Compound & Space group & Case & Method & Bulk modulus [GPa] \\
\hline
Lu₆In₂N & Fm3̄m & in the Sc₆In₂N lattice & PET-OMat-S (machine-learned potential) & 118 \\
Co3AlCu3 & Imm2 & - & PET-OMat-S (machine-learned potential) & 154 \\
Mn₂Co₄AlGe & P4/mmm & - & PET-OMat-S (machine-learned potential) & 218 \\
LaRuGeSi & P21/m & - & r²SCAN & 119 \\
ordered Hg₀.₅Zn₀.₅Se & Cm & Cm site ordering, fraction of unlike pairs = 54% & PET-OMAD-S (machine-learned potential) & 55 \\
Al₈Pb & I4/mmm & - & PET-MAD-S 1.6 (machine-learned potential) & 77 \\
CaLaAlSn & Amm2 & on the lattice of CaLaGaSn & PBEsol & 56 \\
Ag₆Pd & R3̄ & - & EAM (force field) & 106 \\